Experimentally, unstrained CdTe (F-43m) has a hole mass of 0.72 m_e. SCAN+rVV10 predicts that wurtzite cadmium(II) telluride (+4.5% shear strain between [0001] and [11-20]) has a hole mass (harmonic mean over directions) of 0.206 m_e, an energy relative to the unstrained cell of 1.598 meV/atom and a shear stress of 0.430 GPa.
r²SCAN predicts that Na2SrSe2 in P-3m1 has a hole mass (harmonic mean over directions) of 0.759 m_e, a shear modulus (Hill average) of 20.73 GPa, a Young's modulus (Hill average) of 51.74 GPa, an elastic constant C11 of 61.58 GPa and an elastic constant C12 of 21.57 GPa.
mBJ predicts that Cd3Zn3S2Se4 in P3m1 has a hole mass (harmonic mean over directions) of 0.607 m_e.
r²SCAN gives SnGe3Se3Te in Pm (-1.2% biaxial strain in the (001) plane) a hole mass (harmonic mean over directions) of 0.353 m_e.